DD-RSH-CAM gives the P interstitial in monoclinic Al3 N4 Y1 (space group Cm, monoclinic) (an ordered alloy) (remark: the guest may have taken a host atom's site; this charge state isn't settled) a shortest P–N bond length, q = +5 of 1.61 angstrom and a shortest P–N bond length, q = +4 of 1.61 angstrom. hybrid DFT (HSE06) gives P incorporated on the Al sublattice in wurtzite aluminium nitride a shortest P–N bond length, q = -4 of 1.89 angstrom and a magnitude of the P displacement from its lattice site for defect charge -4 of 0.81 angstrom.